Calculated properties

Calculations on the (0001) face of TiW2 (P-3m1) (13.7 Å thick film) with GGA-PBEsol yield a surface energy of 4.0 J/m².
Calculations on the (11-20) face of CoAl (cobalt aluminide) (P-6m2) (4.1 Å thick film) with DFT-LDA (remark: doubtful: it includes the strain energy of another functional's geometry) yield a surface energy of 2.6 J/m².
With DFT-LDA, we obtain for the (001) face of jervisite (NaScSi2O6) (7.7 Å thick film) (remark: doubtful: it includes the strain energy of another functional's geometry) a surface energy of 1.6 J/m².
Calculations on the (11-20) surface of CuPt-ordered InAlP2 (R3m) (4.0 Å film) with PET-OMat-S (machine-learned potential) yield a surface energy of 0.6 J/m².
Calculations on the (11-20) face of HfTiH4 (R-3m) (8.2 Å thick film) with PET-MAD-S 1.6 (machine-learned potential) yield a surface energy of 1.8 J/m².
Calculations on the (010) face of GeSiO4 (Cmmm) (15.3 Å thick film) with GGA-PBEsol yield a surface energy of 1.2 J/m².
Calculations on the (10-10) surface of wurtzite GaAs (P63mc) (14.1 Å film) with GGA-PBEsol (remark: doubtful: it includes the strain energy of another functional's geometry) yield a surface energy of 0.6 J/m². When GaAs (F-43m) is measured, the surface energy is 0.76 J/m² ((110) face, fracture surface energy).
With DFT-LDA, we obtain for the (001) face of alpha-cristobalite silicon dioxide (5.3 Å thick film) (remark: doubtful: it includes the strain energy of another functional's geometry) a surface energy of 2.2 J/m². In experiments on SiO2 (amorphous, fused silica), the mean surface energy is 0.3 J/m² (approximate, solid-vapour).
With GGA-PBE, we obtain for the (100) face of Co2Cu (I4/mmm) (6.4 Å thick film) a surface energy of 2.1 J/m².
Calculations on the (100) face of Cu3Sn (Pmmn) (6.5 Å thick film) with GGA-PBE yield a surface energy of 0.9 J/m².
With PET-MAD-S 1.6 (machine-learned potential), we obtain for the (11-20) face of CdHg2STe2 (P3m1) (6.8 Å thick film) a surface energy of 0.2 J/m².
Calculations on the (111) face of fcc nickel (10.0 Å thick film) with ADP (force field) yield a surface energy of 2.0 J/m². Experimentally, Ni (Fm-3m) has a mean surface energy of 1.73 J/m².